DFT results

compound	space group	case	theory	remark	result
TiCr6P4	P-6m2, No. 187	neutral H_{i} center, 33-atom cell	DFT-PBEsol	doubtful	net magnetic moment of the simulation cell (spin only) 1.708 Bohr magnetons
Cs2BaSn2S4	C2/m, No. 12	neutral Va_{S} center (6-fold site), 27-atom cell, from the pure elements	rev-vdW-DF2	doubtful: it includes the strain energy of another functional's geometry	defect formation enthalpy ΔHf 2.50 eV
Mg3La3PdAu2	P-62m, No. 189	-	MACE-MPA-0 (machine-learned potential)	-	bulk modulus B 59 GPa
Nb6CP2	C2/m, No. 12	-	SevenNet-l3i5 (machine-learned potential)	-	bulk modulus B 167 GPa
Ca4La2As3O2	I4/mmm, No. 139	neutral O_{i} center, 44-atom cell, from the pure elements	DFT-PBEsol	-	defect formation enthalpy ΔHf -4.89 eV
RbScTe2	P63/mmc	(11-20) surface, 8.5 Å film	HISS+SOC	-	calculated band gap 2.42 eV
Zn5SSe3Te	R3m	Cl substituting for S, 1 in 4	r²SCAN+D4	doubtful	substitutional energy 1.60 eV
delafossite ScCuO2	R-3m, No. 166	As_{O} center, 7.14% As	DFT-PBEsol	-	net magnetic moment of the simulation cell (spin only) 1 Bohr magnetons; highest spin moment of any atom 0.162 Bohr magnetons
HgP2	P63/mmc	(11-20) surface, 6.6 Å film	MACE-MPA-0 (machine-learned potential)	-	γ_surf 0.28 J m⁻²
(001)-oriented Ti8C2N surface	C2/m, No. 12	4.5 Å film	DFT-r2SCAN	-	DOS within ~0.2 eV of EF 1.252 states/eV per atom
(110)-oriented Ni8Cu surface	I4/mmm, No. 139	5.2 Å film	PET-OMat-S (machine-learned potential)	-	γ_surf 2.48 J m⁻²
PtPd3P	C2/m	Ag substituting for Pt, 1 in 6	DFT-HSE06	-	substitutional energy 0.69 eV
TiAlN2	R-3m, No. 166	-	DFT-PBEsol	-	volume 8.9 Å^3/atom
Ti3Bi	Pm-3n, No. 223	neutral Va_{Bi} center, 32-atom cell	DFT-r2SCAN	-	DOS within ~0.4 eV of EF 1.509 states/eV per atom
Nb2Co3Ag	Ama2	neutral Nb-on-Ag antisite, 36-atom cell	DFT-HSE06	-	DOS within ~0.4 eV of EF 0.574 states/eV per atom; spin polarization near the Fermi level 6.98 %; net magnetic moment of the simulation cell (spin only) 34.04 Bohr magnetons; highest spin moment of any atom 2.045 Bohr magnetons
HfTaWSn	Pm, No. 6	-	mBEEF	-	DOS within ~0.4 eV of EF 0.596 states/eV per atom
(010)-oriented zinc tungstate surface	P21/c, No. 14	7.0 Å film	GAM	-	IP 7.09 eV
Mg8Ag6Sn	-	film, in (10-11) orientation,, about 13 Å thick (on the ordered crystal's own axes), with Li for the outermost Ag	DFT-PBEsol	-	DOS within ~0.2 eV of EF 0.406 states/eV per atom
In6NPAs4	Pm	neutral In vacancy (site 1 of 6), 24-atom cell, from the pure elements	r²SCAN+D4	-	defect formation enthalpy ΔHf 3.82 eV
SrLa2Ir6Si6	Fmmm	-	DFT-PBEsol	doubtful: it relaxed to a cell whose proportions differ from the given one's by over 8%	volume 17.3 Å^3/atom
K2LiScCl6	I4/m, No. 87	Ba_{K} center, 1 in 10	DFT-HSE06	-	net magnetic moment of the simulation cell (spin only) 1 Bohr magnetons
(110)-oriented cadmium germanium nitride surface	I-42d, No. 122	3.5 Å film	DFT-PBEsol	-	IP 5.52 eV
CdHg5S6	P1, No. 1	neutral Va_{Hg} center (site 3 of 3), 24-atom cell, from the pure elements	DFT (LDA)	-	defect formation enthalpy ΔHf 2.20 eV
In7As4Sb3	R3, No. 146	P_{As} center (site 2 of 2), 1 in 8	DFT-HSE06	-	calculated largest energy gap near the Fermi level 0.323 eV; calculated electronic gap between occupied and empty levels 0.323 eV